DFT results

1. the third transition state in the aqueous cleavage of the Sn-O bond of Sn(OH)3-OSn(OH)3 (a cluster model of SnO2) by H3PO4, no further explicit waters, etchant at 1 mol/L, a path on which the metal first binds the new group; at this point: Sn-O breaks: ωB97M-V/SMD//B3LYP-D4 Sn-O Wiberg bond order (bond to the leaving group) 0.34, IAO charge on the central Sn atom 1.98 e, IAO charge q(O) of the leaving atom -0.84 e
2. hydrolytic transition state of the Sn-O bond of cluster SnF$_{3}$-OSn(OH)$_{3}$ (SnO$_{2}$ model) in water, 3 further explicit waters, in pure water, hydrolysis; at this point: Sn-O breaks: ωB97M-V/SMD//B3LYP-D4 Sn-O Wiberg bond order (bond to the leaving group) 0.04, IAO charge on the central Sn atom 2.10 e, IAO charge q(O) of the leaving atom -0.93 e
3. saddle point for breaking the Sn-O bond of the Sn(OH)$_{3}$-OSn(OH)$_{3}$ cluster (SnO$_{2}$ model) by the OH⁻ anion in water, 3 further explicit waters, etchant at 1 mol/L, hydrolysis; at this point: Sn-O breaks: ωB97M-V/SMD//B3LYP-D4 Sn-O Wiberg bond order (bond to the leaving group) 0.04